When Eu3Cu2Zn2P4 (P-3m1, trigonal) is calculated with r2SCAN meta-GGA, the interband part of Im ε(ω) at a photon energy of 3 eV is 11 and the interband part of Im ε(ω) at a photon energy of 5 eV is 9.1.

When ErZnIn (P63/mmc) is calculated with r2SCAN meta-GGA, the interband part of Im ε(ω) at a photon energy of 0.5 eV is 86, the interband part of Im ε(ω) at a photon energy of 0.75 eV is 25, the interband part of Im ε(ω) at a photon energy of 1 eV is 14, the interband part of Im ε(ω) at a photon energy of 1.25 eV is 21, the interband part of Im ε(ω) at a photon energy of 1.5 eV is 24 and the interband part of Im ε(ω) at a photon energy of 2 eV is 12.

When V2Ru3Ir3 (Pm, monoclinic) is calculated with r2SCAN meta-GGA, the interband part of Im ε(ω) at a photon energy of 3 eV is 36 and the interband part of Im ε(ω) at a photon energy of 5 eV is 11.

When CuAgAuGa (F-43m, cubic) is calculated with r2SCAN meta-GGA, the interband part of Im ε(ω) at a photon energy of 0.5 eV is 59, the interband part of Im ε(ω) at a photon energy of 0.75 eV is 32, the interband part of Im ε(ω) at a photon energy of 1 eV is 10, the interband part of Im ε(ω) at a photon energy of 1.25 eV is 4.9, the interband part of Im ε(ω) at a photon energy of 1.5 eV is 2.8 and the interband part of Im ε(ω) at a photon energy of 2 eV is 1.3.